First-principles data

the GaIn2As2Sb (10-10) surface (P-3m1, no. 164) (13.6 Å thick) was studied in v2-sregTM, where its near-Fermi-level density of states (DOS, window half-width ≈ 0.2 eV) equals 0.548 states/eV per atom.